Within DFT-r2SCAN, tetragonal Co-Cu-Al compound Co3CuAl4 (space group P4/mmm) is found to have a volume of 12 Å³ per atom.